Simulation summary

| Formula | Space group | Case | Functional | Remark | Calculated band gap [eV] | lab value |
|---|---|---|---|---|---|---|
| CrTiCl6 | - | two-dimensional structure | HSEsol | - | 2.34 | - |
| (10-10)-oriented trigonal Pd3Mg2Sb surface | #164 | film thickness 3.9 Å | PBEsol | - | 0.00 | - |
| (10-10)-oriented hexagonal CuPd3 surface | #194 | film thickness 9.3 Å | LDA | - | 0.00 | - |
| monoclinic TaCsCl6 | #12 | - | sX-LDA | - | 3.54 | - |
| monoclinic ordered AlP0.8Sb0.2 | #12 | - | HSE06 | - | 0.00 | - |
| (11-20)-oriented rhombohedral Al2ScYN4 surface | #160 | film thickness 7.8 Å | HISS | - | 2.58 | - |
| monoclinic HgAg2GeS2Te2 | #5 | - | HSE12 | - | 0.98 | - |
| orthorhombic W2MoTaB2 | #65 | - | HSE06 | - | 0.00 | - |
| trigonal Pb6STe5 | #164 | - | HSE06 | - | 1.03 | - |
| rhombohedral SiTe | #166 | two-dimensional structure, 1 monolayer | HISS | - | 0.00 | bulk SiTe (amorphous): optical gap = 1.24 eV (mobility edge to mobility edge transition, pump-probe reflectivity) |
| tetragonal Zn3Pt2Rh | #123 | - | HSE06 | - | 0.00 | - |
| (010)-oriented monoclinic ordered PbCdS1.5Te0.5 surface | #8 | film thickness 6.1 Å | HSE06 | doubtful: the cells may differ in a second way, such as a distortion that only some of them made, so their differences needn't come from the stated change | 2.24 | - |
| monoclinic SrTeSe | #9 | - | HSE06 | - | 1.15 | - |
| Sr2Mn2SnO8 | C2/m | (110) surface, 15.5 Å film | HISS | - | 3.62 | - |
| (001)-oriented orthorhombic In2PdLa surface | #63 | film thickness 18.7 Å | HSE06 | - | 0.00 | - |
| (11-20)-oriented trigonal WTiN2 surface | #156 | film thickness 7.6 Å | HSEsol | - | 0.00 | - |
| BaZn2AlSn | I4mm | (100) surface, 4.6 Å film | HSE06 | - | 0.00 | - |
| (100)-oriented tetragonal TaTi2Ge2 surface | #127 | film thickness 6.8 Å | HSE03+SOC | - | 0.00 | - |
| (010)-oriented monoclinic Al4Ni4CoTi surface | #8 | film thickness 4.1 Å | mBEEF | - | 0.00 | - |
| triclinic ordered AlTeBr0.5I0.5 | #1 | - | r²SCAN+rVV10 | - | 2.25 | - |
| triclinic Hg2CdSeO6 | #2 | - | PBEsol | - | 1.09 | - |
| tetragonal Cu2PtFe | #99 | - | HSE06 | - | 0.00 | - |
| orthorhombic CuCo2NbTi | #26 | - | HSEsol | - | 0.00 | - |
| K4AgCl5 | I4 | (100) surface, 14.3 Å film | HSE06 | - | 4.50 | - |